Computed values

Compound; Space group; Case; Functional; Remark; Result
an O dangling bond (backed by one Si) with added H near the interface of SiO2 on Si0.75Ge0.25(001) strained to Si; -; 5.4 Å into the amorphous SiO2 from interface 1; DFT-r2SCAN; "one site in one model; shallow levels aren't counted; a lower structure may be missing"; stable charge across the gap of Si0.75Ge0.25 0.00 e
elementary step CH3OH* → CH3O* + H* on EtCp-covered Ru(0001) (1.9 EtCp nm⁻²); -; supercell area of 1.59 nm²; harmonic transition-state theory on optB88-vdW//rev-vdW-DF2; the same calculation in rev-vdW-DF2 missed its lab check on clean surfaces' barriers; "log10 of the forward rate constant in s⁻¹ (200 °C) 6.9; log10 of the forward rate constant in s⁻¹ (300 °C) 7.8; log10 of the forward rate constant in s⁻¹ (400 °C) 8.4; log10 of the backward rate constant in s⁻¹ (300 °C, per site at unit coverages) 2.7"
cubic NiAl; Pm-3m; step along [011] on the Al-terminated (100) surface, unreconstructed, one layer high, from the vicinal (5 -1 1) surface with terraces 10.1 Å wide, second lowest-energy edge termination in PBEsol at midway chemical potentials, whose least coordinated atom is Al with 6 neighbours, stoichiometric; RPBE on rescaled PBEsol geometries; the same calculation in r2SCAN+rVV10 missed its lab check; "step formation energy per period 312 meV; step formation energy per length 75.7 meV/Å"
gas-phase reaction TaF5 + SiH4 → TaHF4 + SiH3F; -; -; PBE0-D3(BJ); -; "magnitude of the transition state's imaginary frequency 287 cm-1; Si-H distance in the transition state (breaking bond) 1.714 Å; Ta-F distance in the transition state (breaking bond) 2.076 Å; Ta-H distance in the transition state (forming bond) 1.893 Å; F-Si distance in the transition state (forming bond) 1.867 Å"
the aqueous cleavage of the Si-Cl bond of Si(OSiH3)3-Cl (a cluster model of SiO2 with leftover Cl) by F⁻; -; 3 further explicit waters, etchant at 1 mol/L, associative path; B3LYP-D4/C-PCM; "this method missed its lab check; rough, as its top isn't a saddle"; Gibbs energy rise at 25 °C (between the two points that set ωB97M-V's barrier) 40.6 kJ/mol
gas-phase dissociation GeF4(NHMe2)⁻ (in loosely held pieces) → GeF3(NHMe2)⁻ (as loosely held pieces) + F; -; -; ωB97M-V//ωB97X-D3(BJ); not checked against measurements; dissociation energy at 0 K 2.83 eV
InGaZnO4; P2/m; vacancy of Ga, with its cations ordered, net spin 1 μB at charge 0 and 0 μB at charge -1; DFT-r2SCAN; "one charge is never the lowest (negative U); the same atoms are lower as another defect; the spin is unsure; the carrier changes its orbital on the way; such barriers missed their lab check, and real ones can be far lower"; "classical capture barrier from the configuration-coordinate curves (electron capture at charge 0) 0.02 eV; Marcus capture barrier (electron capture at charge 0) 0.00 eV; Marcus capture barrier (hole capture at charge -1) 0.01 eV"
alpha-AlF3; R-3c; Cl on the F site (Cl_F); DFT-HSE06; -; emission width at 300 K (electron capture at charge +1) 0.85 eV
second transition state in the aqueous cleavage of the Ge-H bond of GeH(GeH3)2-H (a cluster model of germanium) by OH⁻; -; "no further explicit waters, etchant at 1 mol/L, direct path with no adduct; at this point: H transfer"; B3LYP-D4/C-PCM; -; "Ge-H distance (bond to the leaving group) 3.367 Å; magnitude of the imaginary frequency 1173 cm-1"
gas-phase dissociation SiHMe(OEt) → SiHMe + OEt; -; -; B2GP-PLYP-D3(BJ)//ωB97X-D3(BJ); "not checked against measurements; a structure keeps a stray imaginary mode"; bond dissociation energy at 0 K 3.84 eV
ε-Ti2N; -; single-crystalline, (110) top surface, in-plane current with I ⟂ [001], specularity parameter p = 0 at all surfaces; r2SCAN + a Boltzmann size-effect model; "not checked against measurements; its bulk resistivity comes from a calculation that missed its lab check"; "square-wire resistivity at 295 K (5 nm wide) 80.4 μΩ cm; square-wire resistivity at 295 K (10 nm wide) 58.3 μΩ cm; square-wire resistivity at 295 K (20 nm wide) 47.3 μΩ cm"
gaseous CrMe2; -; name: dimethylchromium; ωB97M-V//ωB97X-D3(BJ); spin-contaminated; "Cr 3d share of the orbital emptied by vertical ionization 55 %; Cr 4s share of the orbital emptied by vertical ionization 25 %; C 2p share of the orbital emptied by vertical ionization 16 %; root-mean-square radius of the orbital emptied by vertical ionization 1.4 Å"
hydroxyl-terminated α-Al2O3(0001) at a bridging OH coverage of 15.3 nm⁻²; -; "Al atom (in CH3AlCl; bonded to C and Cl, and to 3 O of the surface) of the adsorbed product of the step O-H* + AlMe2Cl → O-AlMeCl* + CH4, adsorption density 0.73 nm⁻²"; HSE06 ΔSCF on r2SCAN+rVV10 geometries; "not checked against measurements; the product may have lower forms"; core-level Al 2p3/2 binding-energy shift (relative to Al bonded to 2 C and Cl in gaseous AlMe2Cl) -2.70 eV
amorphous HfO2 with 6.7 OH per nm²; -; "tetrakis(dimethylamido)hafnium adsorbed on a full inhibitor layer of pivalic acid (bound by tBuCOOH + OH* → C5H9O2* + H2O; 3.3 per nm²), 1.19 nm² cell"; HSE06-D3(BJ)//r2SCAN+rVV10; "not checked against measurements; one patch of a glass that a learned potential made"; molecular adsorption energy (negative if bound) -0.66 eV
gaseous Mo(CO)⁺; -; sextet, cation of: carbonylmolybdenum; ωB97X-D3(BJ); -; "harmonic wavenumber (mode 1 of 4 in ascending order) 264 cm-1; harmonic wavenumber (mode 2 of 4 in ascending order) 266 cm-1; harmonic wavenumber (mode 3 of 4 in ascending order) 286 cm-1; harmonic wavenumber (mode 4 of 4 in ascending order) 2292 cm-1"
oxygen vacancy (V_O) close to the interface between amorphous HfO2 and amorphous Al2O3; -; 5.0 Å into the amorphous Al2O3 from interface 1, total charge 0, reaction: the O vacancy + H2 → 2 H on its cations; DFT-r2SCAN; "one path at one site in one model; may include a change elsewhere in the stack; not checked against measurements"; "energy of the initial state relative to the neutral site alone and H2 in the gas 2.78 eV; energy of the transition state relative to the neutral site alone and H2 in the gas 3.30 eV; energy of the final state relative to the neutral site alone and H2 in the gas -0.38 eV"